Simulation summary

Task: estimate the LAK on r²SCAN geometries result for an O atom (bonded to 1 In and 3 Zn; 2.40 Å from the defect) at an O vacancy with one H 2.4 Å away (charge -1; as H on metal; the missing O was bonded to 1 In and 2 Zn; the metals nearest to the vacant site are Zn at 1.5 Å, Zn at 1.6 Å, In at 2.4 Å, Zn at 2.8 Å and Zn at 2.9 Å) in amorphous mixed oxide of indium, gallium and zinc in the atomic proportions 5:1:6 (remark: such values missed their lab check; a learned potential made the glass; it may ionize in a larger cell; metals trap two of the electrons, and in HSE06 such forms are almost never as stable as charge +1).
Answer: nuclear quadrupole coupling constant C_Q of ¹⁷O -1.82 MHz

Task: estimate the HSE06 hybrid DFT result for F on O's site next to S on O's site in monoclinic HfO2 [P21/c] (charge 0, spin 1/2, on the O site with 3 Hf at a mean 2.08 Å and the O site with 3 Hf at a mean 2.08 Å, about C1 symmetry, nucleus: Hf with 7 O at 2.05 to 2.27 Å, 3.49 Å from the atom with the most spin) (remark: hardly checked against measurements for such a metal; this charge is never the stable one; the orbital term is left out, and may be large; the isotropic part lacks core polarization).
Answer: ¹⁷⁷Hf A-tensor eigenvalue of smallest magnitude 9.21 MHz, principal component of A(¹⁷⁷Hf) with the second-largest magnitude 10.1 MHz and ¹⁷⁷Hf principal hyperfine coupling constant (largest in magnitude) 10.5 MHz